Computed values

Calculations on a C atom (bonded to 4 Si at 1.88 to 1.98 Å; 2.0 Å from the defect's centre; 1.3 Å into the 4H-SiC from the interface at the Si face (0001) of 4H-SiC) at a Si dangling bond (backed by three C) (charge -1; 0.5 Å into the 4H-SiC from the interface at the Si face (0001) of 4H-SiC) in a stack of polar-face SiO2/4H-SiC interface model 2 with HSE06 ΔSCF (remark: atoms' shifts narrowly missed their lab check; one small model of the interface) yield a XPS binding-energy shift of C 1s from the same atom's defect-free value of -0.87 eV.